Calculated properties

According to DFT (PBE), B substituting for Ge in SnGeSiN4 [P21/m] (16.7% B) (remark: doubtful: the moment doesn't fit the electron count, so bands are partly filled on this k-mesh) has a total spin magnetic moment of the cell of 0.884 μ_B and a highest spin moment of any atom of 0.231 μ_B. According to DFT (PBEsol), a neutral sulfur antisite on the copper site in CuCrS2 [R3m] (supercell of 28 atoms) has a total spin magnetic moment of the cell of 20 μ_B and a highest spin moment of any atom of 2.783 μ_B. At the DFT (r2SCAN) level, a neutral chlorine vacancy in antiperovskite Li3OCl (supercell of 40 atoms) shows a total spin magnetic moment of the cell of 1 μ_B and a highest spin moment of any atom of 0.016 μ_B. At the PW91 level, a neutral nitrogen vacancy (site 6 of 6) in GaAl2N3 [Cm] (supercell of 24 atoms) (remark: doubtful) shows a total spin magnetic moment of the cell of 0.448 μ_B and a highest spin moment of any atom of 0.043 μ_B.